DFT results

| compound | space group | system | theory | remark | formation energy E$_{f}$ [eV] |
|---|---|---|---|---|---|
| tetragonal Mo$_{2}$CrPtN | P4/mmm, #123 | neutral vacant Cr site, 30-atom cell, from the pure elements | r²SCAN | doubtful | 1.18 |